First-principles data

1. clean Mo(110) surface, surface Mo atom (bonded to 10 Mo, and to I of the adsorbate; level with the adsorbate-free surface's top heavy atom; one of 3 alike) beside reacted EtI (split into C2H5 (on Mo) and I (on Mo)), θ = 0.89 nm⁻²: PBEsol ΔSCF on r2SCAN+rVV10 geometries (remark: its lab check passed, but had no case like this; other products may be lower) Mo 3d5/2 XPS peak position on a Fermi-referenced binding-energy scale calibrated with one measured line 227.67 eV, Mo 3d5/2 binding energy shift relative to the substrate peak -0.23 eV